1. SnPt (Pm3̄m, No. 221), in the CoSn lattice: DFT-PBEsol C44 92.28 GPa, Poisson's ratio (Voigt–Reuss–Hill average) 0.453